First-principles data

## Fe9O10 (space group P-1)
r2SCAN+U results
free energy of adsorption ΔG_ads of OH: 1.17 eV
overpotential for water oxidation to O₂: 0.15 V
Gibbs free energy change for converting adsorbed OH to adsorbed O: 1.38 eV

## murdochite-type Ni6MnO8 (space group Fm-3m, No. 225)
r2SCAN+U results
free energy of adsorption ΔG_ads of OH: 2.05 eV
overpotential for water oxidation to O₂: 0.82 V
Gibbs free energy change for converting adsorbed OH to adsorbed O: 1.91 eV
absolute difference between 1.6 eV and the free energy change of the OH-to-O step: 0.31 eV

## FeO (iron oxide) (space group C2/c, No. 15)
r2SCAN+U results
free energy of adsorption ΔG_ads of OH: 0.59 eV
overpotential for water oxidation to O₂: 0.88 V
Gibbs free energy change for converting adsorbed OH to adsorbed O: 2.11 eV
absolute difference between 1.6 eV and the free energy change of the OH-to-O step: 0.51 eV

## RbNaPrNbO5 (space group P4/nmm, No. 129)
r²SCAN results
free energy of adsorption ΔG_ads of OH: 1.21 eV

## Mg2MnSbO6 (space group P1, No. 1)
r2SCAN+U results
free energy of adsorption ΔG_ads of OH: 1.17 eV
overpotential for water oxidation to O₂: 0.96 V
Gibbs free energy change for converting adsorbed OH to adsorbed O: 2.19 eV
absolute difference between 1.6 eV and the free energy change of the OH-to-O step: 0.59 eV

## Mo2O(PO4)2 (space group Pnma, No. 62)
r2SCAN+U results
free energy of adsorption ΔG_ads of OH: 0.66 eV
overpotential for water oxidation to O₂: 1.30 V
Gibbs free energy change for converting adsorbed OH to adsorbed O: 0.77 eV
absolute difference between 1.6 eV and the free energy change of the OH-to-O step: 0.83 eV

## YMoO3 (space group Pnma)
r2SCAN+U results
free energy of adsorption ΔG_ads of OH: -1.10 eV
overpotential for water oxidation to O₂: 1.69 V
Gibbs free energy change for converting adsorbed OH to adsorbed O: 0.26 eV

## Sr3Ir2O9 (strontium iridium oxide) (space group R-3c, No. 167)
r²SCAN results
free energy of adsorption ΔG_ads of OH: 1.72 eV
overpotential for water oxidation to O₂: 1.15 V
Gibbs free energy change for converting adsorbed OH to adsorbed O: 0.74 eV
absolute difference between 1.6 eV and the free energy change of the OH-to-O step: 0.86 eV

## MgCoGe2O6 (space group C2/c, No. 15)
r2SCAN+U results
free energy of adsorption ΔG_ads of OH: 0.58 eV
overpotential for water oxidation to O₂: 0.88 V
Gibbs free energy change for converting adsorbed OH to adsorbed O: 2.11 eV
absolute difference between 1.6 eV and the free energy change of the OH-to-O step: 0.51 eV

## 4H-BaMnO3
r2SCAN+U results
free energy of adsorption ΔG_ads of OH: 1.23 eV
Gibbs free energy change for converting adsorbed OH to adsorbed O: 2.21 eV
absolute difference between 1.6 eV and the free energy change of the OH-to-O step: 0.61 eV

## double perovskite Ba2NiMoO6
r2SCAN+U results
free energy of adsorption ΔG_ads of OH: 0.72 eV
overpotential for water oxidation to O₂: 1.03 V
Gibbs free energy change for converting adsorbed OH to adsorbed O: 2.26 eV

## CuMg2V2O8 (copper magnesium vanadium oxide) (space group P2_1/c, No. 14)
r2SCAN+U results
free energy of adsorption ΔG_ads of OH: 2.01 eV
Gibbs free energy change for converting adsorbed OH to adsorbed O: 2.39 eV
absolute difference between 1.6 eV and the free energy change of the OH-to-O step: 0.79 eV

## Li2FeTiO4 (lithium iron titanium oxide) (space group Cm, No. 8)
r2SCAN+U results
free energy of adsorption ΔG_ads of OH: 0.34 eV
overpotential for water oxidation to O₂: 0.62 V
Gibbs free energy change for converting adsorbed OH to adsorbed O: 1.85 eV

## CaLaFeMoO6 (space group Pc)
r2SCAN+U results
free energy of adsorption ΔG_ads of OH: -0.66 eV
overpotential for water oxidation to O₂: 1.50 V
Gibbs free energy change for converting adsorbed OH to adsorbed O: 1.14 eV

## CaVO2 (space group R-3m)
r2SCAN+U results
free energy of adsorption ΔG_ads of OH: -0.82 eV
overpotential for water oxidation to O₂: 1.67 V
Gibbs free energy change for converting adsorbed OH to adsorbed O: 0.18 eV
absolute difference between 1.6 eV and the free energy change of the OH-to-O step: 1.42 eV

## ferropseudobrookite (FeTi2O5)
r2SCAN+U results
free energy of adsorption ΔG_ads of OH: 0.11 eV
overpotential for water oxidation to O₂: 0.78 V
Gibbs free energy change for converting adsorbed OH to adsorbed O: 1.38 eV

## double perovskite LiLa2MoO6
r2SCAN+U results
free energy of adsorption ΔG_ads of OH: -0.88 eV
overpotential for water oxidation to O₂: 1.88 V
Gibbs free energy change for converting adsorbed OH to adsorbed O: 0.07 eV
absolute difference between 1.6 eV and the free energy change of the OH-to-O step: 1.53 eV

## ScMo2O6 (scandium molybdenum oxide) (space group P2_1, No. 4)
r2SCAN+U results
free energy of adsorption ΔG_ads of OH: 0.03 eV
overpotential for water oxidation to O₂: 1.32 V
Gibbs free energy change for converting adsorbed OH to adsorbed O: 0.59 eV
absolute difference between 1.6 eV and the free energy change of the OH-to-O step: 1.01 eV

## V4O7 (space group P-1)
r2SCAN+U results
free energy of adsorption ΔG_ads of OH: 0.49 eV
overpotential for water oxidation to O₂: 1.87 V
Gibbs free energy change for converting adsorbed OH to adsorbed O: 0.42 eV

## SrCaYRuO6 (space group Pc, No. 7)
r²SCAN results
free energy of adsorption ΔG_ads of OH: 1.02 eV
overpotential for water oxidation to O₂: 0.49 V
Gibbs free energy change for converting adsorbed OH to adsorbed O: 1.18 eV
absolute difference between 1.6 eV and the free energy change of the OH-to-O step: 0.42 eV

## Mn2TeO6 (space group P4_2/mnm, No. 136)
r²SCAN results
free energy of adsorption ΔG_ads of OH: 0.91 eV
overpotential for water oxidation to O₂: 0.86 V
Gibbs free energy change for converting adsorbed OH to adsorbed O: 2.09 eV
absolute difference between 1.6 eV and the free energy change of the OH-to-O step: 0.49 eV

## ilmenite-type MnSnO3, face: (0 1 2)
r2SCAN+U results
free energy of adsorption ΔG_ads of OH: 0.99 eV

## spinel Fe2GeO4
r2SCAN+U results
free energy of adsorption ΔG_ads of OH: 0.37 eV
overpotential for water oxidation to O₂: 0.59 V
Gibbs free energy change for converting adsorbed OH to adsorbed O: 1.82 eV
absolute difference between 1.6 eV and the free energy change of the OH-to-O step: 0.22 eV

## Li4Mo3O8 (lithium molybdenum oxide) (space group C2, No. 5)
r2SCAN+U results
free energy of adsorption ΔG_ads of OH: -1.16 eV
overpotential for water oxidation to O₂: 1.67 V
Gibbs free energy change for converting adsorbed OH to adsorbed O: 0.31 eV